First-principles data

Within HISS+SOC, Rh8WV3 (C2/m) is found to have a DOS within ~0.4 eV of EF of 0.624 states/eV per atom.

A neutral Pd monovacancy (V_Pd) (next to 4 Co and 8 Pd) in Pd6CoMn (P4/mmm) (32 atoms/cell) was studied in r2SCAN meta-GGA, where its DOS within ~0.4 eV of EF equals 0.776 states/eV per atom, its spin polarization ratio near the Fermi energy equals -34.07 %, its M_tot per cell equals 32.09 μB and its largest on-site spin moment equals 4.271 μB.

Ag substituting for W in D019 WCo3 (P63/mmc) (1 in 6) was studied in HSE06 hybrid DFT (remark: doubtful: the cell isn't fully relaxed), where its DOS within ~0.4 eV of EF equals 0.420 states/eV per atom, its spin polarization ratio near the Fermi energy equals 5.44 %, its M_tot per cell equals 35.41 μB and its largest on-site spin moment equals 2.111 μB.

Within HSE06 hybrid DFT, Si replacing Al (Si_Al) (next to 8 Al and 4 Rh) in Al5Rh2 (P63/mmc) (1 of 20 replaced) is found to have a DOS within ~0.4 eV of EF of 0.182 states/eV per atom.

Within PBEsol+SOC, cubic Laves phase Co2Ti is found to have a DOS within ~0.4 eV of EF of 1.422 states/eV per atom.

Within r2SCAN+rVV10, Cr replacing Nb (Cr_Nb) (site 1 of 2) in RhNb (Pmma) (1 of 12 replaced) is found to have a DOS within ~0.4 eV of EF of 0.833 states/eV per atom, a spin polarization ratio near the Fermi energy of -0.90 %, a M_tot per cell of 2.663 μB and a largest on-site spin moment of 3.109 μB.

O replacing N (O_N) in SnTiSc2N (P4/mmm) (1 of 6 replaced) was studied in GGA-PBEsol, where its DOS within ~0.4 eV of EF equals 0.824 states/eV per atom.

Within r2SCAN+D3(BJ), a neutral P vacancy (site 4 of 4) in HfZr3P4 (P3m1) (32-atom cell) is found to have a DOS within ~0.4 eV of EF of 0.383 states/eV per atom.

Lu replacing Ru (Lu_Ru) in orthorhombic RuB2 (1 of 8 replaced) was studied in TM, where its DOS within ~0.4 eV of EF equals 0.284 states/eV per atom.

RhPd3Te6 (R3) was studied in optB88-vdW, where its DOS within ~0.4 eV of EF equals 0.551 states/eV per atom.

Hf replacing Ti (Hf_Ti) (6-fold site) in Nb3Ti3Si4 (Amm2) (1 of 9 replaced) was studied in HSE06 hybrid DFT, where its DOS within ~0.4 eV of EF equals 0.258 states/eV per atom.

Neutral Au on the Ge site (Au_Ge) in AuBaGe (P63/mmc) (24 atoms/cell) was studied in GGA-PBEsol, where its DOS within ~0.4 eV of EF equals 0.627 states/eV per atom.

Nb substituting for Ta (11-fold site) in Ta5Cu4Ge4 (P-1) (1 in 10) was studied in r2SCAN-L, where its DOS within ~0.4 eV of EF equals 0.300 states/eV per atom.

Sn2TaBa3O9 (P4/mmm) was studied in HSE06 hybrid DFT, where its DOS within ~0.4 eV of EF equals 0.064 states/eV per atom.

A neutral Se monovacancy (V_Se) (next to 3 Ti) in Mo3TiSe2Te6 (P3m1) (36 atoms/cell) was studied in r2SCAN+SOC (remark: doubtful: a reported test of magnetic order or of stability may not show what is said of it), where its DOS within ~0.4 eV of EF equals 0.163 states/eV per atom.

TiNb2WAl12 (Cmm2) was studied in optB88-vdW, where its DOS within ~0.4 eV of EF equals 0.208 states/eV per atom.

SnRhMg2 (P63/mmc) was studied in HSE06 hybrid DFT (remark: doubtful), where its DOS within ~0.4 eV of EF equals 0.302 states/eV per atom.

Ni replacing Ir (Ni_Ir) (site 3 of 3) in Ir3Ru (C2/m) (1 of 24 replaced) was studied in HSE06 hybrid DFT, where its DOS within ~0.4 eV of EF equals 0.687 states/eV per atom.

Ag replacing Rh (Ag_Rh) in PtRh3Ca2 (R-3m) (1 of 12 replaced) was studied in DFT-LDA, where its DOS within ~0.4 eV of EF equals 0.741 states/eV per atom.

Within HSE06 hybrid DFT, a neutral Cu monovacancy (V_Cu) (site 3 of 3) in ZnCu3 (C2/m) (32 atoms/cell) is found to have a DOS within ~0.4 eV of EF of 0.213 states/eV per atom.

Pb replacing vanadium (Pb_V) in A15-type V3Ge (1 of 24 replaced) was studied in vdW-DF-cx, where its DOS within ~0.4 eV of EF equals 0.975 states/eV per atom.

Within MS0, fluorite-type Al2Pt (Fm-3m) is found to have a DOS within ~0.4 eV of EF of 0.378 states/eV per atom.

Neutral C at an interstitial site (C_i) in Ni4Ru (I4/m) (30 atoms/cell) was studied in optB88-vdW (remark: doubtful: the average over energy may be far from the value at the Fermi level itself, and can even change the other way), where its DOS within ~0.4 eV of EF equals 1.497 states/eV per atom.

Within GGA-PBEsol, neutral Al on the Au site (Al_Au) in AlAuSr2 (R3m) (52 atoms/cell) is found to have a DOS within ~0.4 eV of EF of 0.843 states/eV per atom.

In2Cu9Zr (R-3m) was studied in GGA-PBEsol, where its DOS within ~0.4 eV of EF equals 0.450 states/eV per atom.

Within DFT-LDA, a neutral Au monovacancy (V_Au) in Au2Ta3 (I4/mmm) (25 atoms/cell) is found to have a DOS within ~0.4 eV of EF of 0.632 states/eV per atom.

A neutral H interstitial in Mn3Fe4Co (C2/m) (32-atom cell) was studied in r2SCAN+rVV10 (remark: doubtful: the cell may not be fully relaxed), where its DOS within ~0.4 eV of EF equals 0.801 states/eV per atom, its spin polarization ratio near the Fermi energy equals -42.54 %, its M_tot per cell equals 90.34 μB and its largest on-site spin moment equals 3.503 μB.

Within MS0, neutral C at an interstitial site (C_i) in Cu3YO4 (Pm-3n) (32 atoms/cell) is found to have a DOS within ~0.4 eV of EF of 0.362 states/eV per atom.

Within GAM, a neutral Si monovacancy (V_Si) (site 1 of 3) in Ni3RhLa2Si4 (P-4m2) (30 atoms/cell) is found to have a DOS within ~0.4 eV of EF of 0.694 states/eV per atom.

A neutral As monovacancy (V_As) in Ni4YAs2 (P42/mnm) (28 atoms/cell) was studied in BEEF-vdW, where its DOS within ~0.4 eV of EF equals 0.818 states/eV per atom.

A neutral In monovacancy (V_In) (site 2 of 2) in BiIn3Au12 (Amm2) (32 atoms/cell) was studied in r2SCAN meta-GGA, where its DOS within ~0.4 eV of EF equals 0.282 states/eV per atom.

Within HSE06 hybrid DFT, Sb replacing Fe (Sb_Fe) in FeGe2 (I4/mcm) (1 of 8 replaced) is found to have a DOS within ~0.4 eV of EF of 0.293 states/eV per atom, a spin polarization ratio near the Fermi energy of 11.49 %, a M_tot per cell of 16.05 μB and a largest on-site spin moment of 2.929 μB.